alpha-cristobalite SiO$_2$ (101) surface carrying 4.9 × 10¹⁴ single silanols/cm², band of the rock of CH3 bonded to C (mixed with the rock of CH2 bonded to C and N; the 2nd highest in wavenumber of 3 such; one mode per cell) at the reacting site after the step O-H* + SiMe3(NEt2) → O-SiMe2(NEt2)* + CH4, cell area 1.6 nm² by rev-vdW-DF2 (remark: not checked against measurements; the product may have lower forms) => I$_{IR}$ per cell (E ⊥ surface) 1.3 km/mol